Zn4GaAlAs2Se4 [P2, monoclinic], carriers: holes / HSE06 with spin-orbit coupling where it matters, at 300 K / HSE06 density-of-states hole mass mdh: 0.66 m_e
CaMg2AsP [P21/m, monoclinic], carriers: holes / HSE06 with spin-orbit coupling where it matters, at 300 K / HSE06 density-of-states hole mass mdh: 0.54 m_e
PbCd2S3 [Pmn21], carriers: holes / HSE06 with spin-orbit coupling where it matters, at 300 K / HSE06 density-of-states hole mass mdh: 2.00 m_e
Ga7AlSb8 [F-43m] / HSE06 with spin-orbit coupling where it matters, at 300 K / HSE06 density-of-states hole mass mdh: 0.44 m_e
CdGa2P4H4 [I-4, tetragonal] / HSE06 with spin-orbit coupling where it matters, at 300 K / HSE06 density-of-states hole mass mdh: 0.88 m_e
AgCuMgSiTe4 [Pc, monoclinic], carriers: holes / HSE06 with spin-orbit coupling where it matters, at 300 K / HSE06 density-of-states hole mass mdh: 0.50 m_e
MgSiP2 [Pna21, orthorhombic] / HSE06 with spin-orbit coupling where it matters, at 300 K / HSE06 density-of-states hole mass mdh: 0.78 m_e
ZnInGaP4H4 [Pc, monoclinic] / HSE06 with spin-orbit coupling where it matters, at 300 K / HSE06 density-of-states hole mass mdh: 0.84 m_e
ordered Mg0.5Cd0.5Te [Pna21, orthorhombic], carriers: holes / HSE06 with spin-orbit coupling where it matters, at 300 K / HSE06 density-of-states hole mass mdh: 0.85 m_e
Mg6SbAsN2 [P4/mmm, tetragonal] / HSE06 with spin-orbit coupling where it matters, at 300 K / HSE06 density-of-states hole mass mdh: 0.45 m_e
ordered BeSe0.5S0.5 [P63mc, hexagonal], carriers: holes / HSE06 with spin-orbit coupling where it matters, at 300 K / HSE06 density-of-states hole mass mdh: 0.54 m_e
kesterite Cu2BeSnSe4 / HSE06 with spin-orbit coupling where it matters, at 300 K / HSE06 density-of-states hole mass mdh: 0.92 m_e